baddeleyite-type HfO2, tin–carbon complex (Sn(Hf)–C(O)), charge +2, on the O site with 3 Hf at 2.04 to 2.14 Å, atom: O with 1 C at 1.44 Å and 2 Hf at 2.16 to 2.17 Å, 1.4 Å from the defect by r²SCAN -> Bader charge of O (ground state) -1.24 e, change in the Bader charge of O (from the perfect crystal) 0.05 e
β-Ga2O3 (C2/m), Ca on Ga's site next to Hf on Ga's site, charge +1, spin 1/2, on the Ga site with 6 O at a mean 2.00 Å and the Ga site with 6 O at a mean 2.00 Å, about C1 symmetry, nucleus: Ga with 6 O at 1.93 to 2.07 Å, 2.07 Å from the atom with the most spin by r²SCAN on HSE06 geometries (remark: the isotropic part lacks core polarization; in a test radical the isotropic part was over 25% off the all-electron value) -> isotropic ⁶⁹Ga hyperfine coupling a -43.6 MHz, axial ⁶⁹Ga hyperfine coupling b (A∥ = a + 2b) -0.63 MHz
amorphous Ga-Zn mixed oxide with a molar Ga-to-Zn ratio of 1:5, Zn atom (neighbours O at 2.00 and 2.08 Å; H at 1.72 Å; nearest metal Zn at 2.65 Å; 1.62 Å from the defect) at an O vacancy holding one H (charge -1; as H on metal; the missing O was bonded to 4 Zn; nearest metals Zn at 1.6 Å, Zn at 1.8 Å, Zn at 1.8 Å, Zn at 2.5 Å and Zn at 3.4 Å) by LAK ΔSCF on r²SCAN geometries (remark: not checked against measurements; a learned potential made the glass; metals trap two of the electrons, and in HSE06 such forms are almost never as stable as charge +1; without the cell's charged background, about 0.2 eV higher per unit of positive charge) -> core-level Zn 2p binding-energy shift (relative to its element's mean in the defect-free film) 0.22 eV
amorphous Al2O3 with 7.2 OH groups/nm², C atom (bonded to 3 H and C; one of 4 alike) of intact adsorbed SiH2(NEt2)2, at a coverage of 0.45/nm² by r²SCAN on r²SCAN+rVV10 geometries (remark: one small patch, and a learned potential made the glass; the surface is metastable, as it has a lower form) -> Bader charge of C (ground state) -0.01 e, Bader charge of C (with the core hole, counting its charge) -1.12 e, adsorbate's gain of Bader electrons with the core hole (which overstates the charge transfer) 0.06, range of the initial-state C 1s shifts over the like atoms (highest less lowest) 0.30 eV